Calculated properties

With DFT (PBEsol), we obtain for TaRe (No. 65) a D(E) averaged from about 0.2 eV below to about 0.2 eV above E$_F$ of 0.514 states/eV per atom and a mean carrier speed at the Fermi energy of 7.047 10⁵ m/s.
With DFT (PBE), we obtain for Zr$_2$NbN$_3$ (No. 71) an a-axis lattice constant of 3.204 angstrom, a lattice parameter b of 4.532 angstrom, a c of 9.644 angstrom, a ρ$_{calc}$ of 7.526 g/cm³, a mean nearest-neighbour (NN) spacing of 2.256 angstrom and a shortest interatomic distance of 2.245 angstrom.
With DFT (LDA), we obtain for the (001) surface of CoCu2 (I4/mmm) (22.0 Å film) a calculated band gap of 0.00 eV.
Calculations on ordered Hf$_{0.5}$Zr$_{0.5}$O$_2$ (No. 47) with SevenNet-0 (machine-learned potential) yield an atomic volume of 13.0 Å³ per atom.
Calculations on Na4Br3Cl (Pm-3m) with DFT (PBEsol) yield a ρ$_{calc}$ of 3.054 g/cm³, a mean nearest-neighbour (NN) spacing of 2.922 angstrom, an a-axis lattice constant of 5.844 angstrom, a mean Br–neighbor distance (6 nearest neighbors) of 2.922 angstrom and a mean Cl–neighbor distance (6 nearest neighbors) of 2.922 angstrom.
With DFT (PBEsol), we obtain for a neutral Sn vacancy in Sn2Si3Ge5 (Cm) (30-atom cell, from the pure elements) (remark: doubtful) a ΔE$_f$ of 2.24 eV.
Calculations on Ag at the Pt position (AgPt) in Ti$_2$PtNiSi$_2$ (No. 31) (1 in 4) with DFT (r2SCAN) yield a D(E) averaged from about 0.4 eV below to about 0.4 eV above E$_F$ of 0.497 states/eV per atom.
Calculations on a (001) film of CoO (about 12 Å thick, with Mn for the outermost Co) with DFT (LDA) yield a work function Φ of 3.84 eV.
With WC, we obtain for AuSn$_2$ (001) (No. 139) (19.4 Å film) (remark: doubtful: it includes the strain energy of another functional's geometry) a surface energy per unit area of 0.35 J m⁻².
With DFT (PBEsol), we obtain for a neutral Al vacancy (site 2 of 2) in InGaAl2O6 (R3) (40-atom cell, from the pure elements) a ΔE$_f$ of 10.95 eV.
Calculations on a neutral O monovacancy (VO) (next to 6 Mg) in LiMg$_6$GaO$_8$ (No. 123) (32-atom cell, from the pure elements) with DFT (PBE) yield a ΔE$_f$ of 6.73 eV.
Calculations on Pb8SeS3Te4 (I4/mmm) with PET-MAD-S 1.6 (machine-learned potential) yield an atomic volume of 31.5 Å³ per atom.